{"formula": "Ir2 Mg1 Rh1 Y3 Zn2", "sg": "Amm2, orthorhombic", "xc": "r²SCAN+SOC", "DOS within ~0.4 eV of EF [states/eV per atom]": 0.476}